First-principles data

InGaZnO$_4$ (amorphous, quench rate = 270 K/ps), 12 non-hydroxyl O atoms (those within 4 Å of the defect) at interstitial H (charge -1; as a hydroxyl; nearest metals Zn at 2.6 Å, In at 2.6 Å, In at 2.7 Å, Ga at 3.0 Å and In at 3.4 Å) by r2SCAN meta-GGA (remark: not checked against measurements; a learned potential made the glass; metals trap two of the electrons, and in HSE06 such forms are almost never as stable as charge +1; without the cell's charged background, about 0.2 eV higher per unit of positive charge) => mean initial-state O 1s binding-energy shift (relative to the same atoms without the defect) -0.04 eV